Computed values

tetragonal Ti2Cu intermetallic (I4/mmm) by PBEsol → basal-plane ρλ 15.05 10⁻¹⁶ Ω m², ρλ along the c-axis 15.78 10⁻¹⁶ Ω m²
beta-Ga2O3 (C2/m), -2% uniaxial strain along [010] by evGW0@r²SCAN → calculated lowest direct bandgap 4.872 eV; vs expt.: unstrained Ga2O3 (β, C2/m): smallest direct gap = 4.9 eV (ARPES)
tetragonal Ba2Sr2As2O (I4/mmm) by PBEsol → D_calc 5.087 g/cc, mean nearest-neighbour distance 2.816 Å, a-axis lattice constant 4.874 Å, cell length c 16.92 Å, ⟨d⟩ from the Sr site to its 2 NNs 2.437 Å
tetragonal CoIn2 intermetallic (P4/mmm) by SevenNet-0 (machine-learned potential) → frequency of the lowest Γ-point optical mode (negative values denote imaginary frequencies) 53.70 1/cm
monoclinic In4Al2NSbAs4 (Pm) by PBEsol+D3(BJ) (remark: doubtful: it includes the strain energy of another functional's geometry) → In4Al2NSb5–In4Al2NAs5 mixing energy (Pm endmembers as reference) 15.67 meV atom⁻¹
tetragonal FeAuNi intermetallic (I4mm) by r2SCAN → C12 138.0 GPa, C13 156.3 GPa, C33 195.5 GPa, C44 77.32 GPa, maximum site-projected spin moment 3.133 μB, VRH Poisson's ratio 0.374
rhombohedral ScIn2AlN4 (scandium indium aluminum nitride) (R3m), (0001) plane strained biaxially by +2%, remaining dimensions unchanged by GW (G₀W₀@PBEsol) → calculated lowest direct bandgap 2.257 eV
chalcopyrite CdSiAs2 by r2SCAN → a-axis lattice constant 5.920 Å, cell length c 10.94 Å, D_calc 5.029 g/cc, mean nearest-neighbour distance 2.437 Å, mean separation ⟨d⟩ between silicon and its 4 closest neighbors 2.366 Å; vs expt.: a = 5.884, c = 10.882 Å (chalcopyrite, 298 K), density = 5.12 g/cm³ (chalcopyrite, 298 K, X-ray)
tetragonal Y3Co2Ga intermetallic (P4/mmm) by HSE06 → Debye temperature (elastic) 353.4 K
hexagonal Ni3In2Sn intermetallic (P6/mmm) by r²SCAN+rVV10 → density of states within about 0.2 eV of the Fermi energy 0.515 states/eV per atom
rhombohedral Co2GaBiO6 (cobalt gallium bismuth oxide) (R3) by PBEsol (remark: not the ground state) → C13 112.2 GPa, C33 180.8 GPa, C44 44.55 GPa, maximum site-projected spin moment 2.408 μB, VRH Poisson's ratio 0.350, longitudinal wave velocity of the polycrystalline aggregate 5.515 km/s
monoclinic Rb2CaCd2Te4 (rubidium calcium cadmium telluride) (C2/m), constrained to the Cs2CaCd2Te4 lattice by r2SCAN → static dielectric constant ε0 12.1
HfZr4WN6 (P3m1) by HSE06 → density of states within about 0.4 eV of the Fermi energy 0.250 states/eV per atom
hexagonal ordered Si0.5Ge0.5 (P-6m2) by LDA (remark: doubtful: the gap is so narrow that the bands may be crossed or inverted) → calculated electronic band gap 0.13 eV; vs expt.: Si0.5Ge0.5 (alloy, amorphous): optical gap = 1.43 eV (film, hydrogenated a-Si,Ge:H, about 50 at.% Ge, magnetron sputtered, Tauc plot)
orthorhombic ordered CaTe0.2Se0.8 (Immm), at 1.5 GPa by PBEsol (remark: without LO-TO splitting) → highest Γ-point phonon frequency 250 1/cm
MgZn2SeTe2 (Imm2) by HSE06 → calculated electronic band gap 2.54 eV
orthorhombic Si7C (Amm2), shear strain of +1.12% between the [100] and [001] directions by HSE06 (remark: without LO-TO splitting) → highest Γ-point phonon frequency 651 1/cm
tetragonal ordered W0.5Mo0.5Pt (I4/mmm), constrained to the WMoRh2 lattice by LAK → density of states within about 0.2 eV of the Fermi energy 0.803 states/eV per atom, ⟨vF⟩ 3.752 10⁵ m/s
trigonal ordered In0.75Ga0.25As (P3m1) by r2SCAN (remark: without LO-TO splitting) → highest Γ-point phonon frequency 250 1/cm
tetragonal In2Al2AsP3 (P-4m2) by TM → average volume per atom 23.3 Å³ per atom
BN (F-43m), +2.4% uniaxial strain along [001] by non-SCC DFTB (tight binding) → calculated electronic band gap 8.59 eV; vs expt.: unstrained BN (cubic, F-43m): band gap = 6.2 eV (indirect)
KNaCu2Te2 (P-3m1) by r2SCAN → directionally averaged hole effective mass (harmonic mean) 0.226 m_e
monoclinic Au2AgCoIn2 intermetallic (C2) by MACE-MPA-0 (machine-learned potential) (remark: not the ground state) → frequency of the lowest Γ-point optical mode (negative values denote imaginary frequencies) 18.36 1/cm
monoclinic GaAlIn2Sb4 (gallium aluminum indium antimonide) (Cm) by SevenNet-0 (machine-learned potential) → Hill shear modulus 13.38 GPa, VRH Young's modulus 36.08 GPa, VRH Poisson's ratio 0.348, Vickers hardness (empirical model) 2.020 GPa, longitudinal wave velocity of the polycrystalline aggregate 3.367 km/s, speed of sound (shear waves, polycrystal) 1.624 km/s